Relaxed structures from a DFT study of Bi on P's site in In4AsP3 (P-43m)

They can include metastable forms and reference structures, such as a clean host or a free molecule. Learned potentials proposed many of the starting structures, and made any amorphous part.

A periodic cell (As6BiIn24P17, charge +1, net moment 1 μB), relaxed in DD-RSH-CAM:
48
Lattice="-5.9341 -5.9341 5.9341 -5.9341 5.9341 5.9341 -5.9341 0 -11.8683" pbc="T T T"
In -7.633 1.309 -7.346
P -8.851 -2.974 -5.958
As -5.912 -0.039 -5.931
P -8.931 2.957 -5.937
In -10.15 -4.622 -4.547
In -7.409 -1.546 -4.41
In -10.374 1.52 -4.413
Bi -11.859 -2.994 -2.981
P -2.958 -0.017 -2.98
P -8.804 0.074 -3.016
P -11.859 2.974 -2.98
In -4.414 -1.508 -1.517
In -13.343 1.52 -1.545
In -7.384 1.551 -1.508
In -10.345 4.404 -1.521
In -10.143 -1.306 -1.405
P -8.862 -2.989 -0.005
As -11.872 0.017 0.006
As -5.931 -0.013 -0.016
P -8.888 2.959 -0.008
In -10.337 -4.445 1.49
In -13.315 -1.588 1.476
In -7.433 -1.496 1.512
In -10.347 1.526 1.514
In -4.433 1.479 1.496
In -7.434 4.427 1.491
P -11.803 -2.984 2.948
P -3.045 -0.103 2.94
P -5.93 2.953 2.921
P -5.98 -2.985 2.96
P -14.738 -0.102 2.968
P -8.892 0.009 2.955
P -11.853 2.952 2.987
In -7.447 -4.444 4.419
In -4.469 -1.588 4.433
In -10.352 -1.496 4.398
In -13.35 1.479 4.414
In -7.433 1.527 4.395
In -4.438 4.388 4.385
P -8.921 -2.989 5.913
As -11.852 -0.013 5.926
As -5.909 0.019 5.902
P -8.894 2.96 5.916
As -5.936 5.897 5.904
In -7.639 -1.306 7.312
In -10.397 1.552 7.416
In -7.437 4.405 7.429
P -8.977 0.073 8.925

A periodic cell (As6BiIn24P17), relaxed in DD-RSH-CAM with forces of up to 0.14 eV/Å left:
48
Lattice="-5.9341 -5.9341 5.9341 -5.9341 5.9341 5.9341 -5.9341 0 -11.8683" pbc="T T T"
In -7.565 1.353 -7.328
P -8.847 -2.979 -5.969
As -5.92 -0.064 -5.898
P -8.937 2.954 -5.925
In -10.214 -4.583 -4.565
In -7.426 -1.554 -4.391
In -10.373 1.501 -4.412
In -13.366 4.417 -4.434
Bi -11.859 -2.975 -2.989
P -8.844 0.037 -2.98
P -2.957 -0.023 -2.981
P -11.858 2.968 -2.981
In -7.437 -4.443 -1.514
In -4.414 -1.503 -1.501
In -13.344 1.503 -1.548
In -7.401 1.534 -1.517
In -10.351 4.416 -1.526
In -10.211 -1.385 -1.386
P -8.845 -2.981 0.037
As -11.863 0.036 0.027
As -5.931 -0.006 -0.006
P -8.892 2.964 -0.015
In -10.341 -4.448 1.494
In -13.335 -1.564 1.475
In -7.42 -1.498 1.534
In -10.356 1.54 1.52
In -4.412 1.49 1.489
In -7.434 4.431 1.476
P -11.832 -2.984 2.937
P -5.928 2.957 2.903
P -5.952 -2.984 2.972
P -14.769 -0.069 2.954
P -3.011 -0.067 2.955
P -8.892 0.021 2.956
P -11.854 2.957 3.005
In -7.442 -4.449 4.416
In -4.447 -1.563 4.432
In -10.364 -1.5 4.378
In -7.425 1.541 4.389
In -4.423 4.381 4.366
P -8.937 -2.982 5.873
As -11.853 -0.005 5.915
As -5.918 0.036 5.879
P -8.892 2.962 5.924
As -5.928 5.872 5.875
In -7.572 -1.383 7.293
In -10.382 1.534 7.426
P -8.938 0.037 8.888

A periodic cell (As6BiIn24P17, charge +2, net moment 2 μB), relaxed in DD-RSH-CAM:
48
Lattice="-5.9341 -5.9341 5.9341 -5.9341 5.9341 5.9341 -5.9341 0 -11.8683" pbc="T T T"
In -7.726 1.352 -7.271
P -8.802 -2.94 -6.001
As -5.899 0.025 -5.965
As -11.855 -0.02 -5.926
P -8.995 2.995 -5.881
In -10.075 -4.575 -4.596
In -7.385 -1.518 -4.43
In -10.408 1.508 -4.378
Bi -11.866 -2.98 -2.978
P -8.82 0.048 -3.021
P -2.964 -0.02 -2.971
P -11.867 2.997 -2.973
In -13.325 1.508 -1.568
In -4.416 -1.509 -1.507
In -7.405 1.543 -1.501
In -10.344 4.423 -1.53
In -10.059 -1.322 -1.323
P -8.818 -3.01 0.043
As -11.878 -0.016 -0.015
As -5.943 -0.013 -0.014
As -0.027 0.024 0.019
P -8.901 2.969 -0.017
In -10.334 -4.432 1.518
In -13.332 -1.574 1.499
In -7.414 -1.485 1.542
In -1.518 -1.51 1.517
In -10.337 1.522 1.505
In -4.477 1.496 1.506
In -7.448 4.423 1.499
P -3.049 -0.054 2.947
P -11.836 -2.99 2.95
P -5.965 -2.986 2.975
P -14.746 -0.058 2.976
P -8.903 0.005 2.963
P -11.845 2.962 2.964
P -5.955 2.96 2.963
In -7.463 -4.431 4.411
In -4.466 -1.573 4.427
In -10.391 -1.487 4.386
In -13.324 1.494 4.419
In -7.462 1.518 4.424
In -4.48 4.42 4.417
P -8.982 -3.009 5.881
As -11.86 -0.012 5.94
P -8.898 2.97 5.941
In -7.745 -1.324 7.255
In -10.4 1.549 7.424
P -8.983 0.055 8.941

A periodic cell (As6BiIn24P17, charge +4, net moment 2 μB), relaxed in DD-RSH-CAM with forces of up to 0.12 eV/Å left:
48
Lattice="-5.9341 -5.9341 5.9341 -5.9341 5.9341 5.9341 -5.9341 0 -11.8683" pbc="T T T"
In -7.834 1.162 -7.146
P -8.898 -2.904 -6.03
P -8.977 3.021 -5.964
As -5.893 -0.072 -5.924
As -11.836 -0.026 -5.942
In -10.013 -4.72 -4.75
In -7.458 -1.594 -4.405
In -4.423 1.464 -4.386
In -10.425 1.571 -4.444
P -8.737 0.191 -3.121
P -2.953 -0.012 -2.978
P -11.883 3.005 -3.002
P -5.912 -2.937 -2.949
Bi -11.069 -3.48 -2.122
In -13.361 1.565 -1.585
In -10.336 4.377 -1.556
In -4.394 -1.492 -1.508
In -7.351 1.622 -1.505
In -10.033 -0.82 -1.297
P -9.091 -3.063 -0.246
As -5.948 -0.004 -0.058
As -0.071 0.015 -0.004
P -8.899 2.971 -0.022
As -11.96 0.113 0.069
In -13.302 -1.642 1.454
In -7.458 -1.402 1.499
In -4.509 1.508 1.518
In -10.34 1.585 1.536
In -7.461 4.425 1.488
P -11.782 -2.951 2.946
P -6.053 -3.003 2.873
P -14.728 -0.106 2.944
P -3.059 -0.067 2.909
P -5.988 2.957 2.949
P -8.939 0.017 2.954
In -4.558 -1.579 4.33
In -7.479 -4.413 4.401
In -10.37 -1.469 4.418
In -13.293 1.463 4.363
In -7.449 1.497 4.42
In -4.527 4.429 4.372
P -8.966 -3.017 5.917
As -11.877 -0.008 5.941
P -8.909 2.951 5.911
In -7.789 -1.224 7.177
In -10.396 1.542 7.4
In -7.475 4.398 7.418
P -8.979 0.055 8.949

A periodic cell (As6BiIn24P17, charge -2), relaxed in DD-RSH-CAM with forces of up to 0.15 eV/Å left:
48
Lattice="-5.9341 -5.9341 5.9341 -5.9341 5.9341 5.9341 -5.9341 0 -11.8683" pbc="T T T"
In -7.448 1.502 -7.487
P -8.842 -2.829 -5.992
P -8.894 2.948 -5.969
As -5.964 0.011 -5.913
In -10.327 1.504 -4.456
In -13.392 -1.504 -4.39
In -7.456 -1.464 -4.38
Bi -11.492 -3.332 -3.362
P -14.822 0.028 -2.953
P -3.01 -0.014 -2.971
P -11.817 3.007 -3.02
P -5.963 -2.976 -2.939
P -8.901 0.044 -2.923
In -10.38 -1.515 -1.513
In -4.464 -1.511 -1.494
In -13.316 1.583 -1.545
In -7.443 1.552 -1.501
In -10.38 4.441 -1.46
In -7.453 -4.41 -1.431
As -11.86 0.012 0.002
As -5.971 0.005 0.01
As -0.137 0.003 -0.018
P -8.919 2.958 0.039
P -8.892 -2.925 0.052
In -15.441 0.698 0.687
In -10.365 -4.428 1.493
In -13.4 -1.501 1.514
In -1.56 -1.504 1.512
In -10.375 1.498 1.533
In -4.428 1.513 1.482
In -7.46 4.417 1.528
In -7.443 -1.503 1.566
P -5.929 2.965 2.942
P -11.86 -2.97 2.951
P -5.957 -2.96 3.023
P -8.915 0.015 3.004
P -3.027 -0.008 2.962
P -14.791 -0.043 3.118
In -7.528 -4.41 4.427
In -10.409 -1.497 4.423
In -7.454 1.561 4.419
In -4.475 -1.449 4.468
P -8.952 -2.916 5.921
P -8.952 2.955 5.946
As -11.872 0.004 5.987
As -6.001 0.054 5.95
In -10.377 1.51 7.496
In -10.397 -1.471 10.382

A periodic cell (As6BiIn24P17, charge +3, net moment 1 μB), relaxed in DD-RSH-CAM:
48
Lattice="-5.9341 -5.9341 5.9341 -5.9341 5.9341 5.9341 -5.9341 0 -11.8683" pbc="T T T"
In -7.749 1.344 -7.274
P -8.804 -2.937 -6.004
As -5.893 0.035 -5.976
As -11.849 -0.03 -5.917
P -8.992 2.995 -5.878
In -10.049 -4.58 -4.593
In -7.386 -1.515 -4.444
In -10.412 1.52 -4.378
Bi -11.868 -2.994 -2.98
P -2.965 -0.024 -2.97
P -8.81 0.058 -3.037
P -11.866 3.003 -2.973
In -13.323 1.522 -1.569
In -4.424 -1.518 -1.525
In -7.403 1.551 -1.5
In -10.34 4.423 -1.527
In -10.029 -1.284 -1.321
P -8.827 -3.016 0.022
As -11.886 -0.029 -0.026
As -5.944 -0.019 -0.02
P -8.898 2.969 -0.013
In -10.33 -4.432 1.519
In -13.328 -1.585 1.503
In -7.413 -1.485 1.538
In -1.523 -1.511 1.515
In -10.331 1.522 1.504
In -4.485 1.487 1.508
In -7.439 4.417 1.516
P -3.057 -0.065 2.944
P -11.824 -2.994 2.955
P -5.977 -2.99 2.971
P -14.737 -0.069 2.979
P -8.903 -0.003 2.962
P -11.855 2.957 2.951
P -5.947 2.957 2.976
In -7.468 -4.429 4.41
In -4.471 -1.581 4.423
In -10.392 -1.486 4.39
In -13.315 1.485 4.417
In -7.467 1.518 4.425
In -4.478 4.422 4.433
P -8.972 -3.015 5.902
As -11.858 -0.019 5.947
P -8.901 2.97 5.937
As -5.969 -5.898 5.966
In -7.772 -1.285 7.255
In -10.403 1.556 7.422
P -8.993 0.065 8.957
